Task: estimate the hybrid DFT (HSE06) result for Au3 Bi4 La3(100) (space group I-43d) (terminated by 2 Bi, with La2Au2 beneath, from the bulk band edges).
Answer: E_vac − E_CBM 3.67 eV

Task: estimate the r2SCAN+rVV10 with HSE06 band edges result for Te vacancy in ZnIn2Te3Se (space group P1) (site 1a at 0.64 0.14 0.26).
Answer: zero-phonon line energy E_ZPL for capture of a hole by the defect with charge -2 1.30 eV, reorganisation energy λ for hole capture by a centre of charge -2 0.20 eV, mean phonon energy E_ph for capture of a hole by the -2 charge state 17 meV, classical hole capture barrier from the configuration coordinate diagram (initial charge -2) 1.51 eV, E_em (radiative h⁺ capture, initial charge -2) 1.10 eV and emission FWHM at room temperature for hole capture in charge state -2 0.24 eV

Task: estimate the DFT (r2SCAN) result for alpha-Ta(110) (Ta-terminated, with Ta beneath).
Answer: mean in-plane tensile surface stress 3.0 N/m

Q: What does RPA+ on r2SCAN's orbitals give for migration of the B interstitial in bixbyite Sc2O3 (charge state +3) (remark: this method missed its lab check)?
A: The E_m (3D) is 2.27 eV.

Task: estimate the r2SCAN with HSE06 band edges result for O_N in anosovite-type Ta3N5 (8f position, fractional coordinates 0, 0.05, 0.12, with the compound's decomposition products as reservoirs).
Answer: formation energy in the +1 charge state with the Fermi level at the valence band maximum -1.88 eV and formation energy in the 0 charge state with the Fermi level at the valence band maximum 0.35 eV

Task: estimate the r2SCAN+rVV10 with HSE06 band edges result for H_i in O5 V2 (space group Cmcm) (remark: further charges may be stable).
Answer: zero-phonon line energy E_ZPL for capture of a hole by the defect with charge 0 2.98 eV, reorganisation energy λ for hole capture by a centre of charge 0 0.58 eV, mean phonon energy E_ph for capture of a hole by the 0 charge state 95 meV, classical hole capture barrier from the configuration coordinate diagram (initial charge 0) 2.49 eV, E_em (radiative h⁺ capture, initial charge 0) 2.40 eV and emission FWHM at room temperature for hole capture in charge state 0 0.57 eV

Task: estimate the DFT (r2SCAN) result for the (001) surface of YCoNiSi2 (space group I-4m2) (ending in Y over Si).
Answer: workfunction 2.93 eV

Q: What does r2SCAN+rVV10 with HSE06 band edges give for F_S in Cu2 Ga2 S1 Te3 (space group C2)?
A: The charge-state transition level (+/-) referenced to the VBM is 0.66 eV and the charge-state transition level (+/-) under the CBM is 0.81 eV.

Q: What does DFT (r2SCAN) give for Ag2 Ga1 Pd1 Y4(11-20) (space group R-3m) (Ag2 Ga1 Pd1 Y4-terminated, with Ag2 Ga1 Pd1 Y4 beneath)?
A: The mean in-plane tensile surface stress is 1.3 N/m.

Task: estimate the r2SCAN+rVV10 result for rock-salt SrTe(210) (SrTe-terminated, with SrTe beneath, from the bulk band edges).
Answer: VBM depth below vacuum 4.73 eV

Task: estimate the RPA+ on r2SCAN's orbitals result for migration of the Ca interstitial in rutile TiO2 (charge state +2) (remark: The test that the top is a first-order saddle didn't settle; this method missed its lab check).
Answer: migration energy E_m parallel to [0 0 1] 1.33 eV

Task: estimate the r2SCAN+rVV10 with HSE06 band edges result for In_Mg in Cu1 In1 Mg1 Te3 (space group Cm).
Answer: charge-state transition level (+/0) referenced to the VBM 1.40 eV and charge-state transition level (+/0) under the CBM 0.02 eV